Calculated properties

According to LDA, Rh/BeTe(1 ML)/Si(110) has an electron barrier height of 0.923 eV, an interfacial work of separation of 2.26 J m⁻² and a pinning factor S of 0.14.
At the PBEsol interface lineup with HSE06 bulk band edges including spin-orbit coupling level, the type-B CoSi₂/Si interface with 1/3 ML Al in plane 2 and a doping concentration of 3 × 10²⁰ cm⁻³ shows an electron barrier height of 0.798 eV.
At the PBEsol interface lineup with HSE06 bulk band edges including spin-orbit coupling level, the type-B NiSi₂/Si interface with 1/3 ML Al in plane 0 and a doping concentration of 3 × 10²⁰ cm⁻³ shows an electron barrier height of 0.592 eV.
According to r2SCAN, the Zn/GaP(110) interface with its 2-plane Si interlayer terminated by P on the Zn side has an electron barrier height of 1.21 eV.
According to LDA, rhodium on the (110) surface of silicon has an electron barrier height of 0.896 eV, a midgap state density (log10) of 14.53 per eV and cm² and an interfacial work of separation of 6.70 J m⁻². In the lab, Rh on Si shows a Schottky barrier for electrons of 0.72 eV (300 K, n-type).
According to PBE, the Ca–GaP(110) junction with 3 ML of ZnSe inserted at the interface has an electron barrier height of 1.60 eV, a midgap state density (log10) of 12.54 per eV and cm² and an interfacial work of separation of 0.779 J m⁻².
According to r2SCAN, Rh on 2-plane Si on GaP(110) has an electron barrier height of 1.48 eV.
According to PBE, the Ti–GaAs(110) junction with 2 ML of BeTe inserted at the interface has an electron barrier height of 1.07 eV, a midgap state density (log10) of 13.50 per eV and cm², an interfacial work of separation of 0.641 J m⁻² and a pinning factor S of 0.33.
At the r2SCAN level, the Si(110) substrate coated successively with 2-plane ZnS, P and Al shows an electron barrier height of 0.789 eV.
According to PBEsol interface lineup with HSE06 bulk band edges including spin-orbit coupling, Y3Si5 on Si, doped to 3 × 10²⁰ cm⁻³ has an electron barrier height of 0.364 eV.
At the PBE level, the Au–GaP(110) interface shows an electron barrier height of 1.54 eV, a midgap state density (log10) of 14.41 per eV and cm², an interfacial work of separation of 1.44 J m⁻² and a pinning factor S of 0.042. Experiment gives Au on GaP a Schottky barrier for electrons of 1.34 eV (capacitance).
According to PBE, Zn/ZnS(3 ML)/Si(110) has an electron barrier height of 0.924 eV, a midgap state density (log10) of 12.94 per eV and cm² and an interfacial work of separation of 0.877 J m⁻².
At the PBE level, the Rh–InP(110) junction with 3 ML of MgSe inserted at the interface shows an electron barrier height of 0.720 eV, a midgap state density (log10) of 12.40 per eV and cm² and an interfacial work of separation of 0.990 J m⁻².
At the r2SCAN level, the Zr₃Si₅ contact to 3 × 10²⁰ cm⁻³ doped Si with Sc first and 1/3 Al in atomic plane 1 shows an electron barrier height of 0.332 eV, a depth of the Fermi level in the slab's own bands of 0.00 eV and a log10 of ρc for the p-type contact of -8.64 Ω cm².
According to r2SCAN, Pt on H-terminated InP(110) has an electron barrier height of 0.280 eV.
According to PBE, the La–GaP(110) junction with 2 ML of AlP inserted at the interface has an electron barrier height of 1.42 eV, a midgap state density (log10) of 13.48 per eV and cm², an interfacial work of separation of 2.07 J m⁻² and a pinning factor S of 0.11.